Computed values

r2SCAN+rVV10 gives bare InP(110) following fluorine adsorption, 2.7 × 10¹⁴ cm⁻² F added (1.47 nm² surface cell) (remark: a rebuilt layer, which a real surface needn't reach) a mean Bader charge (added F bonded to 1 In) of -0.73 e and a mean F-In bond length (added F bonded to 1 In) of 1.953 Å.
r2SCAN+rVV10 gives initially bare diamond(100), with symmetric dimers (2×1), after adsorbing 11.9 HF per nm² (1.01 nm² surface cell) (remark: r2SCAN+rVV10's magnetism here may be an artefact) a mean Bader charge (added F bonded to 1 C) of -0.68 e and a mean F-C bond length (added F bonded to 1 C) of 1.386 Å.
r2SCAN+rVV10 gives F-covered Cu(100) at a coverage of 7.9 F atoms/nm², starting from the clean surface (1.01 nm² surface cell) a mean Bader charge (added F bonded to 2 Cu) of -0.68 e and a mean F-Cu bond length (added F bonded to 2 Cu) of 1.913 Å.
r2SCAN+rVV10 gives N-covered Nb(110) at a coverage of 3.3 N atoms/nm², starting from the clean surface (0.92 nm² surface cell) a mean Bader charge (added N bonded to 5 Nb) of -1.64 e and a mean N-Nb bond length (added N bonded to 5 Nb) of 2.187 Å.
r2SCAN+rVV10 gives rearranged OH-terminated amorphous Ta₂O₅ after adsorption of 3.1 HCl/nm² (1.27 nm² surface cell) (remark: one patch of a glass that a learned potential made; the starting surface has a lower form) a mean Bader charge (added Cl bonded to 1 Ta) of -0.63 e and a mean Cl-Ta bond length (added Cl bonded to 1 Ta) of 2.394 Å.
r2SCAN+rVV10 gives reconstructed clean C54-TiSi₂(001) after adsorption of 23.0 O per nm² (1.57 nm² surface cell) (remark: a rebuilt layer, which a real surface needn't reach) a mean Bader charge (added O bonded to 2 Si) of -1.68 e and a mean O-Si bond length (added O bonded to 2 Si) of 1.618 Å.
r2SCAN+rVV10 gives a rearranged form of bare monoclinic ZrO2(001), after replacing 11.2 O per nm² by S (1.07 nm² surface cell) (remark: a rebuilt layer, which a real surface needn't reach) a mean Bader charge (added S bonded to 3 Zr) of -1.08 e and a mean S-Zr bond length (added S bonded to 3 Zr) of 2.580 Å.
r2SCAN+rVV10 predicts that hydroxylated α-Al2O3(1-102), with 4.1 terminal OH and 4.1 bridging OH per nm², after replacing 5.8 OH per nm² by Br (1.22 nm² surface cell) (remark: a rebuilt layer, which a real surface needn't reach; the starting surface has a lower form) has a mean Bader charge (added Br bonded to 2 Al) of -0.77 e and a mean Br-Al bond length (added Br bonded to 2 Al) of 2.548 Å.
r2SCAN+rVV10 gives initially bare β-Si3N4(10-10), after adsorbing 3.0 HBr per nm² (1.32 nm² cell) (remark: a rebuilt layer, which a real surface needn't reach) a mean Bader charge (added H bonded to 1 N) of 0.44 e and a mean H-N bond length (added H bonded to 1 N) of 1.016 Å.
r2SCAN+rVV10 gives initially bare ZrN(100), after replacing 2.4 N per nm² by O (0.84 nm² cell) a mean Bader charge (added O bonded to 5 Zr) of -1.52 e and a mean O-Zr bond length (added O bonded to 5 Zr) of 2.374 Å.
r2SCAN+rVV10 predicts that initially bare tetragonal SrTiO3(001), SrO-ended, after replacing 5.0 O per nm² by 2 Cl each (1.21 nm² cell) (remark: a rebuilt layer, which a real surface needn't reach) has a mean Bader charge (added Cl bonded to 3 Sr and 1 Ti) of -0.77 e, a mean Cl-Ti bond length (added Cl bonded to 3 Sr and 1 Ti) of 2.648 Å and a mean Cl-Sr bond length (added Cl bonded to 3 Sr and 1 Ti) of 2.900 Å.
r2SCAN+rVV10 predicts that the hydroxylated MgO(111) surface (13.1 bridging OH per nm²) after substitution of 9.8 OH per nm² with F (0.92 nm² surface cell) has a mean Bader charge (added F bonded to 3 Mg) of -0.91 e and a mean F-Mg bond length (added F bonded to 3 Mg) of 1.972 Å.